crystal & space group & system & method & remark & result \\
\hline
Al & Fm-3m & twin lamella three spacings thick on (111), both faces together & r2SCAN & not checked against measurements & fault energy per unit area 138 mJ/m²; unrelaxed fault energy 141 mJ/m² \\
Ru & P6₃/mmc & intrinsic I1 fault on the (0001) plane, 2% biaxial compressive strain in the plane & RPBE on r2SCAN geometries & not checked against measurements & fault energy per unit area 289 mJ/m² \\
BeO & P6₃mc & (112̄0) IDB* & HSE06 on r2SCAN geometries & not checked against measurements & fault energy per unit area 224 mJ/m² \\
GaAs & F4̄3m & intrinsic SF on (111), p = 10×10²⁰ cm⁻³ & r2SCAN & not checked against measurements & fault energy per unit area 50.5 mJ/m² \\
Mg & P6₃/mmc & intrinsic I2 fault on the (0001) plane & LDA on r2SCAN geometries & not checked against measurements & fault energy per unit area 37.1 mJ/m² \\
GaSb & F4̄3m & intrinsic SF on (111), 3% compressive strain normal to the plane, including the work done against the constant normal stress & HSE06 on r2SCAN geometries & not checked against measurements & fault energy per unit area 56.7 mJ/m² \\
Ge & P6₃/mmc & four-layer ABC-stacked (cubic) inclusion on (0001), two-interface total & HSE06 on r2SCAN geometries & not checked against measurements & fault energy per unit area -148 mJ/m² \\
Si & Fd3̄m & (111) coherent twin boundary, ε⊥ = +3% (tension positive), energies as enthalpies at the resulting constant normal stress & LDA on r2SCAN geometries & not checked against measurements & fault energy per unit area 0.7 mJ/m² \\
ZnS & F4̄3m & intrinsic SF on (111), 2% in-plane biaxial tension (strain) & PBEsol on r2SCAN geometries & not checked against measurements & fault energy per unit area 17.2 mJ/m² \\
SiC & P6₃mc & single Shockley stacking fault (1SSF) (2,4) on the (0001) plane, 6H polytype, Zhdanov notation read towards the Si face & PBEsol on r2SCAN geometries & - & fault energy per unit area 3.0 mJ/m² \\
CdSe & F4̄3m & intrinsic SF on (111) & LDA on r2SCAN geometries & - & fault energy per unit area 6.1 mJ/m² \\
BN & F4̄3m & (110) APB, laterally shifted from the ideal geometry, p = 2×10²⁰ cm⁻³ & r2SCAN & not checked against measurements & fault energy per unit area 6060 mJ/m² \\